1. monoclinic Zr3NbSi4C8 [#6], V_Si[0] (site 4 of 4), 32-site supercell, all Δμ = 0 relative to the elemental phases: OFR2 (remark: doubtful: it includes the strain energy of another functional's geometry) defect formation energy 3.65 eV
2. Pt2Se3Te, Te_Se[0] (site 3 of 3) in a sheet, 24-site supercell, all Δμ = 0 relative to the elemental phases: rVV10 defect formation energy 0.01 eV
3. monoclinic Cu2ZnSiSe3Te [#8], Cu_Te[0], 32-site supercell, all Δμ = 0 relative to the elemental phases: DFT-r2SCAN defect formation energy 2.76 eV
4. rhombohedral Be2CdZn2Se5 [#160], Be_i[0], 40-site supercell, all Δμ = 0 relative to the elemental phases: DFT-HSE06 defect formation energy 2.46 eV
5. cubic MgTaRuCo [#216], Co_Mg[0], 32-site supercell, all Δμ = 0 relative to the elemental phases: PET-OMat-S (machine-learned potential) defect formation energy 1.16 eV
6. hexagonal Sr5Al5Sn [#187], V_Al[0] (6-fold site), 44-site supercell, all Δμ = 0 relative to the elemental phases: r2SCAN+SOC defect formation energy 1.63 eV
7. rhombohedral Ti2CoNi2Si10 [#166], V_Si[0] (next to 3 Ni, 6 Si and 1 Ti), 45-site supercell, all Δμ = 0 relative to the elemental phases: DFT-HSE06 (remark: doubtful: it includes the strain energy of another functional's geometry) defect formation energy 1.87 eV
8. monoclinic PtNiCu6 [#12], Ni_Pt[0], 32-site supercell, all Δμ = 0 relative to the elemental phases: vdW-DF-C09 (remark: doubtful: it includes the strain energy of another functional's geometry) defect formation energy 0.59 eV
9. tetragonal BaSr15 [#123], V_Sr[0] (site 3 of 7), 32-atom host supercell, Sr-rich regime: r2SCAN+SOC (remark: doubtful: it includes the strain energy of another functional's geometry) defect formation energy 1.17 eV
10. tetragonal TiAl3N4 [#139], Al_Ti[0], 40-site supercell, all Δμ = 0 relative to the elemental phases: DFT-r2SCAN defect formation energy -0.11 eV
11. rhombohedral SnZrCl6 [#148], V_Sn[0], 32-site supercell, all Δμ = 0 relative to the elemental phases: DFT-PBEsol defect formation energy 3.36 eV
12. monoclinic Pb7SnS4Se4 [#10], V_Se[0], 32-site supercell, all Δμ = 0 relative to the elemental phases: revTPSS (remark: doubtful) defect formation energy 2.23 eV
13. monoclinic SrYPt2Ga2 [#12], V_Pt[0], 24-site supercell, all Δμ = 0 relative to the elemental phases: r2SCAN+SOC (remark: doubtful: it includes the strain energy of another functional's geometry) defect formation energy 2.63 eV
14. IrCu7 [Fm-3m], neutral Ir vacancy, 32-atom cell, Cu-rich: DFT-HSE06 (remark: doubtful: it includes the strain energy of another functional's geometry) defect formation energy 1.71 eV
15. KNaMg2Bi2 [P4mm], neutral K vacancy, 24-atom cell, from the pure elements: MS0 (remark: doubtful: it includes the strain energy of another functional's geometry) defect formation energy 1.74 eV
16. tetragonal Sr2Au4InGa3 [#115], V_Sr[0], 30-site supercell, all Δμ = 0 relative to the elemental phases: MS1 (remark: doubtful: it includes the strain energy of another functional's geometry) defect formation energy 3.50 eV